Calculations on a selenium-on-bromine substitution (Se_Br) (next to 2 K and 2 Sr) in KSrBr₃ (space group Cmcm) (on 1 of 18 sublattice sites) with DD-PBE0 yield a calculated E_LUMO − E_HOMO of 3.658 eV, a M_tot per cell of 1 Bohr magnetons and a maximum local spin moment of 0.530 Bohr magnetons. Calculations on V₂WMoTe₈ (space group P3m1) with rVV10 (remark: doubtful: the moment doesn't fit the electron count, so bands are partly filled on this k-mesh) yield a calculated E_LUMO − E_HOMO of 0.000 eV. With PBEsol, we obtain for Cl substituting for Se (site 1 of 2) in Cd2HgSeTe2 (space group P3m1) (1 in 6) a calculated E_LUMO − E_HOMO of 0.000 eV. Calculations on BaSrSi (space group F-43m) with N12 yield a calculated E_LUMO − E_HOMO of 0.142 eV. With HSE06, we obtain for AgInZrTe₃ (space group P1̄) a calculated E_LUMO − E_HOMO of 0.195 eV. With HSE06, we obtain for a cadmium-on-boron substitution (Cd_B) (4-fold site) in MgB₄ (space group Pnma) (on 1 of 32 sublattice sites) a calculated E_LUMO − E_HOMO of 0.000 eV. With PBEsol, we obtain for Sb substituting for Zn (site 1 of 5) in MgZn5SSe5 (space group Cm) (1 in 15) a calculated E_LUMO − E_HOMO of 0.097 eV. With LDA, we obtain for a silicon-on-arsenic substitution (Si_As) in In₂AlAs₂Sb (space group I4̄m2) (on 1 of 10 sublattice sites) a calculated E_LUMO − E_HOMO of 0.000 eV. With CAM-B3LYP, we obtain for RbFeGaF₆ (space group P312) a calculated E_LUMO − E_HOMO of 6.851 eV and a maximum local spin moment of 3.627 Bohr magnetons. With PBEsol, we obtain for a lead-on-gallium substitution (Pb_Ga) (site 3 of 4) in Ga₄B₃As₇ (space group Cm) (on 1 of 12 sublattice sites) a calculated E_LUMO − E_HOMO of 0.000 eV. Calculations on S substituting for As in chalcopyrite CdGeAs2 (space group I-42d) (1 in 16) with MS0 yield a calculated E_LUMO − E_HOMO of 0.000 eV. Calculations on a lead-on-tellurium substitution (Pb_Te) in hexagonal GaTe (on 1 of 16 sublattice sites) with HSE06+D3(BJ) yield a calculated E_LUMO − E_HOMO of 0.000 eV.